At the rVV10 level, PbSc2S4 (R-3m) shows an orientationally averaged effective hole mass (harmonic average) of 0.956 m_e, a Hill shear modulus of 19.98 GPa, an isotropic Young's modulus in the Voigt–Reuss–Hill (VRH) scheme of 51.79 GPa, an elastic stiffness c11 of 97.89 GPa and an elastic stiffness c12 of 33.21 GPa.

At the rVV10 level, GaH12NSn3 (#160) shows an orientationally averaged effective hole mass (harmonic average) of 1.146 m_e.

According to r²SCAN, CsLuSeTe (R3m) has an orientationally averaged effective hole mass (harmonic average) of 0.383 m_e.

At the r²SCAN level, MgCdZn3Se5 (R3m) shows an orientationally averaged effective hole mass (harmonic average) of 0.429 m_e.

At the rVV10 level, HgILaO6 (#149) (remark: doubtful) shows an orientationally averaged effective hole mass (harmonic average) of 3.480 m_e.

According to r²SCAN, HfO5Sc2 (#15) (remark: doubtful) has an orientationally averaged effective hole mass (harmonic average) of 2.149 m_e.

According to r²SCAN, BaCdF4 (#36) has an orientationally averaged effective hole mass (harmonic average) of 1.990 m_e.

According to LDA, Cl4In2RbTl (#10) (remark: doubtful) has an orientationally averaged effective hole mass (harmonic average) of 0.418 m_e.

According to WC, Rb4Li4Te3Se (I4mm) (remark: doubtful) has an orientationally averaged effective hole mass (harmonic average) of 0.806 m_e.

According to SOGGA11, FNSr2 (#227) (remark: doubtful) has an orientationally averaged effective hole mass (harmonic average) of 5.232 m_e.

According to GGA-PBEsol, AlAs3BGa (#20) has an orientationally averaged effective hole mass (harmonic average) of 0.208 m_e, a Hill shear modulus of 55.90 GPa, an isotropic Young's modulus in the Voigt–Reuss–Hill (VRH) scheme of 138.0 GPa, a Poisson's ratio νH in the Hill approximation of 0.234 and a Vickers hardness (empirical model) of 8.441 GPa.

At the r²SCAN level, GeLi2Te4Zn (#121) (remark: doubtful) shows an orientationally averaged effective hole mass (harmonic average) of 0.364 m_e.

At the rVV10 level, Sb4Se4Br3Cl (P3m1) shows an orientationally averaged effective hole mass (harmonic average) of 0.652 m_e, a Hill shear modulus of 14.06 GPa, an isotropic Young's modulus in the Voigt–Reuss–Hill (VRH) scheme of 36.02 GPa, an elastic stiffness c11 of 61.40 GPa, an elastic stiffness c12 of 20.52 GPa and an elastic stiffness c13 of 15.76 GPa.

According to r²SCAN, SnSi5C6 (Pmm2) has an orientationally averaged effective hole mass (harmonic average) of 0.589 m_e, a Hill shear modulus of 176.2 GPa, an isotropic Young's modulus in the Voigt–Reuss–Hill (VRH) scheme of 412.4 GPa, a Poisson's ratio νH in the Hill approximation of 0.171 and a Vickers hardness (empirical model) of 26.60 GPa.

At the TASK level, Br5IRb2Zr (#107) (remark: doubtful) shows an orientationally averaged effective hole mass (harmonic average) of 1.188 m_e.

At the GGA-PBEsol level, AgGaSTe (#24) (remark: doubtful) shows an orientationally averaged effective hole mass (harmonic average) of 0.170 m_e.

According to r²SCAN, MgSSe5Zn5 (#6) has an orientationally averaged effective hole mass (harmonic average) of 0.341 m_e.

At the GGA-PBEsol level, O4SbSc (#65) shows an orientationally averaged effective hole mass (harmonic average) of 1.628 m_e, a Hill shear modulus of 92.76 GPa, an isotropic Young's modulus in the Voigt–Reuss–Hill (VRH) scheme of 238.2 GPa, a Poisson's ratio νH in the Hill approximation of 0.284 and an isotropic aggregate VP of 7.557 km/s.

According to GGA-PBEsol, Cd2SSeTeZn (#5) has an orientationally averaged effective hole mass (harmonic average) of 0.166 m_e, a Hill shear modulus of 18.65 GPa, an isotropic Young's modulus in the Voigt–Reuss–Hill (VRH) scheme of 50.17 GPa, a highest Γ-point phonon frequency of the simulation cell of 276.5 cm⁻¹, a ΔE_mix vs. Imm2 Cd2ZnS2Te and Imm2 Cd2ZnSe2Te of 0.093 meV/atom and a Poisson's ratio νH in the Hill approximation of 0.345.

According to GGA-PBEsol, Ca4FH7 (#215) has an orientationally averaged effective hole mass (harmonic average) of 0.309 m_e, a Hill shear modulus of 34.23 GPa, an isotropic Young's modulus in the Voigt–Reuss–Hill (VRH) scheme of 83.81 GPa, a highest Γ-point phonon frequency of the simulation cell of 1065 cm⁻¹, a ΔE_mix vs. Fm-3m CaF2 and Fm-3m CaH2 of -0.821 meV/atom and a Poisson's ratio νH in the Hill approximation of 0.224.

According to r²SCAN, SrCuAgSiSSe3 (P1) has an orientationally averaged effective hole mass (harmonic average) of 0.616 m_e.

According to GGA-PBEsol, B2BaGa2O7 (#155) (remark: doubtful) has an orientationally averaged effective hole mass (harmonic average) of 8.292 m_e.

At the r2SCAN+D3(BJ) level, O2SrZn (#152) shows an orientationally averaged effective hole mass (harmonic average) of 2.518 m_e.

At the GGA-PBEsol level, BaMgO2 (#129) (remark: doubtful) shows an orientationally averaged effective hole mass (harmonic average) of 1.476 m_e.